DFT results

Formula	Symmetry	Case	Theory	Remark	Result
an isolated pair of neutral Ar and Sc atoms	-	lowest electronic state found, head-on collision, by centre-of-mass energy	scalar-relativistic LDA	not checked against measurements	distance of closest approach at 1000 eV 0.4697 angstrom; distance of closest approach at 3000 eV 0.3062 angstrom
the reaction Cl2* → 2 Cl* on Si-terminated NbSi2(10-12)	-	-	rev-vdW-DF2	this method missed its lab check; no saddle, as the path falls straight to the products; a reactant or product has no intact minimum	maximum energy along the proposed reaction path, relative to the gas-phase reactant -0.70 eV
IrAl	Pm-3m	free-standing 0.8 nm diameter [110] nanowire, 16 atoms per repeat, as Al8Ir8	RPBE on rescaled r²SCAN geometries	-	density of states at the Fermi level 0.320 states/(eV atom)
bilayer of α-In2Se3 (fourfold side down) on α-In2Se3 (fourfold side up) in AcBbA BaAcB stacking	-	bottom-up stacking notation, uppercase anions	rev-vdW-DF2 in Quantum ESPRESSO on VASP's geometries	not checked against measurements	ΔV (top vacuum − bottom vacuum) 0.3 mV